Computed values

crystal & symmetry & experiment & theory & remark & result \\
\hline
ThGdO$_2$N & P3m1, no. 156 & - & r²SCAN+rVV10 & - & mass density 9.65 g cm⁻³; formation energy with respect to competing phases 132 meV atom⁻¹; cohesive energy (E$_{coh}$) 7.41 eV/atom \\
SnPtTe & Pmn2$_1$, no. 31 & - & r²SCAN+rVV10 & - & formation energy from the elements -0.56 eV/atom \\
LiFe2F6 & P42nm & - & r²SCAN+U & - & calculated min. direct gap 0.98 eV \\
CaRu2 & P63/mmc & - & GGA-PBEsol & - & mass density 7.84 g cm⁻³; electronic DOS g(E$_F$) 1.16 per eV per atom \\
Au2MnIn & Fm-3m & - & GGA-PBE & - & mass density 12.81 g cm⁻³; formation energy with respect to competing phases 67 meV atom⁻¹; cohesive energy (E$_{coh}$) 3.16 eV/atom; electronic DOS g(E$_F$) 0.45 per eV per atom \\
Cr$_2$Mn$_3$Se$_6$ & P-3m1, no. 164 & - & r²SCAN+rVV10 & the magnetic order is undecided & net magnetization 1.00 μB per atom \\
CaAuZn & Pnma & - & r²SCAN & - & bulk modulus K 67 GPa \\
Ru$_3$USi$_2$ & P6/mmm, no. 191 & - & r²SCAN & - & net magnetization 0.32 μB per atom \\
Ga$_2$Sr$_3$P$_4$ & C2/c, no. 15 & - & HSE & - & volume per atom 24.9 Å³/atom \\
Co$_2$YP$_2$ & I4/mmm, no. 139 & - & r²SCAN & - & volume per atom 13.7 Å³/atom \\
NaSbTeSe & R3m & - & HSE06+D3 & - & volume per atom 26.4 Å³/atom \\
ReFeO$_4$ & P-1, no. 2 & - & r²SCAN & - & largest local moment 3.54 μ_B; saturation magnetization 0.00 T; energy by which FM order is favored over the best competing order -173.1 meV per magnetic atom \\
AuCo$_4$Lu & F-43m, no. 216 & - & r²SCAN & - & net magnetization 1.08 μB per atom \\
K2GdCuMo2O10 & P-1 & - & r²SCAN & - & volume per atom 15.3 Å³/atom \\
ScSeBr & R3m & - & r²SCAN+rVV10 & - & net magnetization 0.00 μB per atom \\
Pd$_3$Rb$_8$Sb$_8$ & C2/m, no. 12 & - & GGA-PBEsol & - & formation energy from the elements -0.43 eV/atom \\
Li$_2$MoO$_3$ (lithium molybdate(IV)) & C2/m, no. 12 & - & r²SCAN+U & - & formation energy from the elements -2.16 eV/atom \\
As$_4$S$_4$N$_2$H$_6$ & P1, no. 1 & - & r²SCAN+D4 & - & mass density 2.74 g cm⁻³ \\
InCsP$_2$ & P-42$_1$m, no. 113 & - & r²SCAN+rVV10 & - & volume per atom 31.2 Å³/atom \\
Mn$_2$CaO$_8$ & P-3m1, no. 164 & - & r²SCAN+U & - & mass density 2.82 g cm⁻³; formation energy with respect to competing phases 298 meV atom⁻¹ \\
Cu$_4$Pt$_3$Pd$_4$ & R-3m, no. 166 & - & r²SCAN & - & volume per atom 13.9 Å³/atom \\
MoCoCl$_5$ & P-1, no. 2 & - & r²SCAN+rVV10 & - & net magnetization 0.00 μB per atom \\
Ru$_5$CoZr$_2$B$_2$ & P4/mbm, no. 127 & - & r²SCAN & - & largest local moment 2.25 μ_B; saturation magnetization 0.27 T; abs(P(E$_F$)) 14 %; energy by which FM order is favored over the best competing order 9 meV per magnetic atom \\
NaTaO$_4$H$_2$ & Fdd2, no. 43 & - & r²SCAN+rVV10 & - & elastic shear modulus 59 GPa; Young's modulus (Y) 151 GPa \\
Au$_3$FeCl$_6$ & P-31m, no. 162 & - & r²SCAN+U+rVV10 & - & calculated min. direct gap 0.59 eV \\
FeMnBr$_4$ & P2$_1$2$_1$2, no. 18 & - & r²SCAN+U+rVV10 & - & maximum altermagnetic splitting ΔE$_{max}$ 0.33 eV; average altermagnetic spin splitting 0.046 eV; energy by which the lowest altermagnetic ordering is favored over its best non-AM competitor 6.0 meV per magnetic atom \\
Cs$_2$C$_7$N$_{10}$ & P1, no. 1 & - & r²SCAN+rVV10 & - & elastic shear modulus 14 GPa; Young's modulus (Y) 35.4 GPa \\
α-Bi$_2$Rh & - & density = 11.86 g/cm³ (α, pycnometric) & GGA-PBE & - & mass density 11.36 g cm⁻³; formation energy with respect to competing phases -38 meV atom⁻¹; cohesive energy (E$_{coh}$) 3.78 eV/atom; electronic DOS g(E$_F$) 0.233 per eV per atom \\
NbTaCuS$_4$ & P3m1, no. 156 & - & r²SCAN+rVV10 & - & calculated bandgap 0.00 eV \\
KCsS$_3$ & Cmc2$_1$, no. 36 & - & GW (G0W0 from r²SCAN) & - & calculated bandgap 3.49 eV \\
CoTeCl & P3m1, no. 156 & - & r²SCAN+rVV10 & - & volume per atom 21.7 Å³/atom \\
CeNCl & P4/nmm, no. 129 & - & r²SCAN & - & elastic shear modulus 41 GPa; Young's modulus (Y) 104 GPa \\